{"formula": "4H-SiC", "sg": "P6₃mc", "case": "tantalum replacing silicon (Ta_Si), 4H polytype, charge -1, spin 1, on the quasi-cubic site of Si, about C3v symmetry, nucleus: Si with 4 C at 1.88 to 1.90 Å, 4.54 Å from the atom with the most spin, mean of 3 alike", "xc": "r2SCAN on HSE06 geometries", "remark": "the isotropic part lacks core polarization", "isotropic HFCC of ²⁹Si [MHz]": -3.76, "anisotropic HF interaction constant b for ²⁹Si (defined by A∥ = a + 2b) [MHz]": -0.10}
{"formula": "zircon-type HfSiO₄", "case": "pair made of a silicon-site vacancy and titanium replacing hafnium (V_Si–Ti_Hf), charge -1, spin 1/2, about C2v symmetry, nucleus: Si with 4 O at 1.62 to 1.64 Å, 4.28 Å from the atom with the most spin, mean of 2 alike", "xc": "DFT-HSE06", "remark": "the isotropic part lacks core polarization", "isotropic HFCC of ²⁹Si [MHz]": 0.63, "anisotropic HF interaction constant b for ²⁹Si (defined by A∥ = a + 2b) [MHz]": -0.13}
{"formula": "diamond cubic Si", "sg": "Fd-3m", "case": "Te on Si's site next to Te on Si's site, charge +1, spin 1/2, about C3v symmetry, nucleus: Si with 4 Si at 2.35 to 2.36 Å, 5.73 Å from the atom with the most spin, mean of 6 alike", "xc": "DD-PBE0 on HSE06 geometries", "remark": "probably depends on the cell's size; the isotropic part lacks core polarization", "isotropic HFCC of ²⁹Si [MHz]": -17.2, "anisotropic HF interaction constant b for ²⁹Si (defined by A∥ = a + 2b) [MHz]": -0.31}
{"formula": "β-Si3N4", "sg": "P63/m", "case": "Re on Si's site, charge +2, spin 1/2, about Cs symmetry, nucleus: Si with 4 N at 1.71 to 1.79 Å, 3.17 Å from the atom with the most spin", "xc": "PBEsol on HSE06 geometries", "remark": "the isotropic part lacks core polarization", "isotropic HFCC of ²⁹Si [MHz]": -17.8, "anisotropic HF interaction constant b for ²⁹Si (defined by A∥ = a + 2b) [MHz]": -2.04}
{"formula": "sinoite (Si₂N₂O)", "case": "cobalt replacing silicon (Co_Si), charge 0, spin 5/2, about C1 symmetry, nucleus: Si with 1 O at 1.62 Å and 3 N at 1.71 to 1.73 Å, 3.06 Å from the atom with the most spin", "xc": "DFT-HSE06", "remark": "the isotropic part lacks core polarization", "isotropic HFCC of ²⁹Si [MHz]": -1.46, "anisotropic HF interaction constant b for ²⁹Si (defined by A∥ = a + 2b) [MHz]": -0.60}
{"formula": "zinc-blende Si₀.₅Ge₀.₅", "sg": "F4̄3m", "case": "silver replacing silicon (Ag_Si), an ordered alloy, charge -2, spin 1/2, about C1 symmetry, nucleus: Si with 4 Ge at 2.40 to 2.41 Å, 6.01 Å from the atom with the most spin", "xc": "r2SCAN on HSE06 geometries", "remark": "the isotropic part lacks core polarization", "isotropic HFCC of ²⁹Si [MHz]": -27.0, "anisotropic HF interaction constant b for ²⁹Si (defined by A∥ = a + 2b) [MHz]": -3.94}
{"formula": "α-quartz SiO₂", "case": "pair made of zirconium replacing silicon and carbon replacing silicon (Zr_Si–C_Si), charge +1, spin 1/2, about C1 symmetry, nucleus: Si with 4 O at 1.60 to 1.63 Å, 3.4 Å from the atom with the most spin", "xc": "DD-PBE0 on HSE06 geometries", "remark": "the isotropic part lacks core polarization", "isotropic HFCC of ²⁹Si [MHz]": 1.43, "anisotropic HF interaction constant b for ²⁹Si (defined by A∥ = a + 2b) [MHz]": -0.47}